Calculations on a free pair of neutral tin and xenon atoms (lowest state found, referenced to the free atoms) with scalar-relativistic r2SCAN (remark: not checked against measurements) yield a pair potential V(r) at r = 0.35 Å of 9747.6 eV, a pair potential V(r) at r = 0.4 Å of 6832.4 eV, a pair potential V(r) at r = 0.45 Å of 4938.7 eV, a pair potential V(r) at r = 0.5 Å of 3652.7 eV, a pair potential V(r) at r = 0.6 Å of 2057.0 eV and a pair potential V(r) at r = 0.7 Å of 1217.9 eV.